Calculated properties

At the RPBE on r2SCAN+rVV10 geometries level, a shorted capacitor of tetragonal (P42/nmc) ZrO2 (100) between O-ended RuO2(100) electrodes (8 cation planes thick, clamped to the polar phase's lattice, pseudocubic indices, fourfold axis in the plane along the polar phase's long axis, rutile RuO2 strained to fit the film, single domain) (remark: not checked against measurements; an electrode reconstructed; an interface reacted; sensitive to spin) shows an absolute value of the out-of-plane field E_z in the film of 0.1 MV/cm. At the r²SCAN level, a Cl(i) center in hafnium (P63/mmc, #194) (most favorable position, Cl 6-fold coordinated by Hf) shows a Cl Bader charge of -1.37 e and a Cl Bader volume of 16.6 Å^3. At the rev-vdW-DF2 level, HCOO* → HCO* + O* on Rh(100) shows a C–O distance in the transition state, breaking bond of 1.93 Å, a magnitude of the imaginary frequency at the transition state in the rigid-slab approximation of 395 cm^-1, a transition-state net Bader charge of the adsorbate of -0.87 e and a ΔE_ZPE‡ for the forward reaction of -0.08 eV. According to r²SCAN, the (100) surface of Cu3Pt (Pm-3m) (L12 structure, 18.4 Å slab, relaxed in the 1×1 cell, cut between atomic planes 1.84 Å apart, with Cu and Pt outermost on one side and Cu on the other, on the side cut with Cu and Pt outermost, for the Cu atom 1.81 Å below the outermost atom) has an outward relaxation relative to the bulk-terminated position of 0.02 Å, a magnitude of the lateral shift from the unrelaxed bulk position of 0.00 Å, a net Bader charge of 0.26 e and a minimum Cu-Cu distance of 2.57 Å. At the PBEsol + Landauer transport level, Sn solute at the fcc Ir Σ3 (111)[1-10] STGB (coherent twin) (sitting substitutionally on Ir positions, solute excess counted as 3.12 solute atoms per nm²) (remark: the same calculation in r2SCAN missed its lab check on pure metals' clean boundaries; may not be converged) shows an added area-specific resistance vs. the undoped boundary of 0.252 fΩ m², a specific resistance of 0.349 fΩ m², an electron reflection coefficient R (mean) of 40.0 % and a G/A (Landauer) of 1.147 ×10¹⁵ S/m². According to r2SCAN with a full core hole, an O atom (of a hydroxyl; neighbours Zn at 2.08 Å (which has 4 O), In at 2.15 Å (6 O), In at 2.32 Å (6 O); H at 0.999 Å; 1.0 Å from the defect) at interstitial H (charge +1; as a hydroxyl; nearest metals In at 2.5 Å, Zn at 2.5 Å, Zn at 2.8 Å, In at 2.9 Å and In at 3.0 Å) in amorphous In-Ga-Zn-O (In:Ga:Zn = 3:2:1) (remark: such values missed their lab check; a learned potential made the glass) has an O K-edge absorption onset shift relative to the same atom without the defect of 1.66 eV and an O K-edge XANES centroid shift (same atom, with defect minus without) of 1.01 eV. According to HSE06 on r2SCAN geometries, a Ga atom (bonded to 4 O; 3.51 Å from the defect) at interstitial H (charge -1; as a hydroxyl; nearest metals Ga at 2.5 Å, Zn at 2.6 Å, Ga at 2.7 Å, Zn at 2.7 Å and Zn at 2.7 Å) in amorphous Ga-Zn oxide (Ga:Zn = 1:2) (remark: such values missed their lab check; a learned potential made the glass; metals trap two of the electrons, and in HSE06 such forms are almost never as stable as charge +1) has a nuclear quadrupole coupling constant C_Q of ⁷¹Ga of 11.1 MHz. At the transition-state theory on PBEsol with r2SCAN+rVV10's prefactor level, a single adsorbed titanium atom on (110)-oriented molybdenum strained 1.5% in biaxial tension (remark: not checked against measurements) shows a single-path hopping rate in the most favourable direction at 25 °C of 1.5e+07 s⁻¹, a single-path hopping rate in the most favourable direction at 100 °C of 1.8e+08 s⁻¹, a single-path hopping rate in the most favourable direction at 250 °C of 2.9e+09 s⁻¹ and a single-path hopping rate in the most favourable direction at 400 °C of 1.3e+10 s⁻¹.